ordered GeTe0.625Se0.375, 2D slab by GGA-PBE → heat of formation -0.09 eV/atom
InAlO3 (indium aluminum oxide) [R32] by GGA-PBE → heat of formation -2.16 eV/atom
gamma′-Cu3Al by PET-OMat-S (machine-learned potential) → heat of formation -0.20 eV/atom; vs lab value: Cu3Al (phase not stated): formation enthalpy = -16.8 kcal/mol (298 K)
Cu6SbAsSe8 [Amm2] by MACE-MPA-0 (machine-learned potential) → heat of formation -0.17 eV/atom
Th2CeO6 (thorium cerium oxide) [Immm] by GGA-PBEsol → heat of formation -3.81 eV/atom
CuSnO2 (copper tin oxide) [P4mm], 2D slab, 1 layer by PBE+D3(BJ) → heat of formation -0.70 eV/atom
BiSbSeTe2 [C2/m] by r2SCAN+D3(BJ) → heat of formation -0.27 eV/atom
Cd4SeS2Te [Pmm2] by DFT-LDA → heat of formation -0.54 eV/atom
intermetallic NiFe [P-6m2] by MACE-MPA-0 (machine-learned potential) → heat of formation 0.02 eV/atom
HfGe3Si4O16 [P1] by r²SCAN → heat of formation -2.57 eV/atom
ordered WSe1.25Te0.75 [P3m1] by optB88-vdW → heat of formation -0.29 eV/atom
TiNb2TaO8 (titanium niobium tantalum oxide) [Pm] by r²SCAN → heat of formation -2.97 eV/atom
PbSnO2 (lead tin oxide) [P21/m], 2D slab, 1 layer by rev-vdW-DF2 → heat of formation -1.28 eV/atom
MgCdZn2O4 [R3m] by PBE+D3 → heat of formation -1.63 eV/atom
ZnCuAl4O8 (zinc copper aluminum oxide) [F-43m] by GGA-PBEsol → heat of formation -2.51 eV/atom
intermetallic Ni3Ag3Sn2 [P-4m2] by r²SCAN (remark: doubtful: it includes the strain energy of another functional's geometry) → heat of formation 0.05 eV/atom
ordered MgS0.8Te0.2 [R-3m] by MACE-MPA-0 (machine-learned potential) → heat of formation -1.26 eV/atom
intermetallic RuPt [C2/m] by r²SCAN (remark: doubtful: it includes the strain energy of another functional's geometry) → heat of formation 0.10 eV/atom
HfNb5N6 [P-6m2] by vdW-DF-C09 (remark: doubtful: it includes the strain energy of another functional's geometry) → heat of formation -1.70 eV/atom
PbTl2GeTe2 [R3m] by PET-OMat-S (machine-learned potential) (remark: doubtful: it includes the strain energy of another functional's geometry) → heat of formation 0.03 eV/atom
W2B [I4/mcm] by GGA-PBEsol → heat of formation -0.30 eV/atom; vs lab value: formation enthalpy = -65.3 kJ/mol, or -0.226 eV/atom (tetragonal C16 CuAl2-type, 298 K)
PtPdRu2Ni2Si3 [Amm2] by GGA-PBE (remark: doubtful: it includes the strain energy of another functional's geometry) → heat of formation -0.53 eV/atom
Cu2CdTiS4 (copper cadmium titanium sulfide) [I-42m] by PET-OMat-S (machine-learned potential) → heat of formation -0.71 eV/atom
ordered GaTe0.5Se0.5 [R3m], 2D slab, 1 layer by PBE+D3(BJ) → heat of formation -0.34 eV/atom
ordered AlTe0.5Se0.5 [R3m], 2D slab, 1 layer by DFT-LDA (remark: doubtful: it includes the strain energy of another functional's geometry) → heat of formation -0.44 eV/atom
SnGeSi4 [P-1] by GGA-PBEsol → heat of formation 0.05 eV/atom
In6As4SbP [Cm] by PET-OMat-S (machine-learned potential) → heat of formation -0.20 eV/atom
ZnSnO3 (zinc tin oxide) [C2/m] by WC (remark: doubtful: it includes the strain energy of another functional's geometry) → heat of formation -1.54 eV/atom
TaNbW2Se8 [Pmm2] by rSCAN (remark: doubtful: it includes the strain energy of another functional's geometry) → heat of formation -0.78 eV/atom
ordered CdSe0.5Te0.5 [P3m1] by r2SCAN+D3(BJ) (remark: doubtful: it includes the strain energy of another functional's geometry) → heat of formation -0.59 eV/atom
intermetallic PdNiBi2 [P-3m1] by MACE-MPA-0 (machine-learned potential) → heat of formation -0.18 eV/atom
intermetallic CoNiCu [P3m1] by MACE-MPA-0 (machine-learned potential) → heat of formation 0.06 eV/atom